1. P63/mmc Hf(0001) on Pm-3m NbRh3(111): r2SCAN+rVV10 ideal work of separation (W_sep) 5.19 J/m2, minimum atom–atom distance between film and substrate 2.55 Å, contact potential difference Φ(Hf) − Φ(NbRh3) -0.402 eV
2. Cu(001) on Ca-ended CaSnO3(010) (orthorhombic perovskite structure): r2SCAN+rVV10 (remark: this method failed a lab check: a work of adhesion's change between two substrates) separation work 1.04 J/m2, effective work of adhesion min(W_sep, 2γ_metal) 1.04 J/m2, contact angle (CA) 119 deg
3. MgF2(101)/PtF4(100), fit 2: r2SCAN+rVV10 with HSE06 band edges VBM of MgF2 relative to PtF4 -1.95 eV, CBM of MgF2 relative to PtF4 4.38 eV
4. CaHBr(001)/PbS(100): r2SCAN+rVV10 with HSE06 band edges VBM of CaHBr relative to PbS -2.92 eV, CBM of CaHBr relative to PbS 1.79 eV
5. RbBr(100) on Sr4As2O(001), fit 2: r2SCAN+rVV10 ideal work of separation (W_sep) 0.477 J/m2, minimum atom–atom distance between film and substrate 3.05 Å, interface dipole potential step ΔV -0.718 eV
6. P63mc ZnO(10-10) on Pca21 HfO2(100): r2SCAN+rVV10 ideal work of separation (W_sep) 1.64 J/m2, minimum atom–atom distance between film and substrate 1.96 Å, interface dipole potential step ΔV -0.661 eV
7. Fm-3m NaF(100) on Fm-3m LiI(100): r2SCAN+rVV10 ideal work of separation (W_sep) 0.279 J/m2, minimum atom–atom distance between film and substrate 1.83 Å, interface dipole potential step ΔV -1.68 eV
8. Ta2Se3(10-1) on Rb2Te(110): r2SCAN+rVV10 minimum atom–atom distance between film and substrate 3.25 Å, interface dipole potential step ΔV 1.36 eV